DFT results

At the HISS level, AsNS$_2$F$_6$ (space group #12) shows a calculated bandgap energy of 3.6 eV.

At the PET-OMat-S (machine-learned potential) level, Sc$_3$Ga$_2$Al$_2$N$_7$ (scandium gallium aluminum nitride) (space group #166) shows a V/N of 10 Å3/atom.

According to MS0, Cs$_3$AgO$_2$ (cesium silver oxide) (space group #72) has a V/N of 30 Å3/atom.

At the mBEEF level, MgCd$_2$S$_2$Te (space group #156) (under an applied pressure of 3 GPa) shows a V/N of 26 Å3/atom.

According to HSE06 hybrid DFT, Sr$_2$Fe$_2$OS$_2$Cl$_2$ (space group #139) (+1% [001] uniaxial strain) has a maximum site-projected spin moment of 3.570 Bohr magnetons, an E$_{strained}$ − E$_{unstrained}$ of 0.489 meV per atom and a uniaxial normal stress (compression negative) of 0.795 GPa.

At the r2SCAN meta-GGA level, WC-type MoN (space group P-6m2) shows a unit cell dimension a of 2.865 Å, a unit cell dimension c of 2.845 Å, a density of 9.026 g/cm³ and a mean distance to the closest neighbouring atom of 2.182 Å. Measurements on MoN (P-6m2) find a = 2.86, c = 2.8 Å (Bh (WC type)). Measurements on MoN (hexagonal) find a density of 9.2 g/cm³ (298 K).

At the evGW0@r²SCAN level, LiLa$_2$CuO$_2$S$_2$ (space group #115) (-0.8% biaxial strain parallel to (100)) shows a calculated lowest direct bandgap of 3.575 eV.

At the DFT (PBEsol) level, Mg$_3$VO$_4$ (magnesium vanadium oxide) (space group #13) (-1.2% biaxial strain parallel to (100)) shows a min. optical phonon freq. at Γ (imag. as negative) of 122.9 cm-1.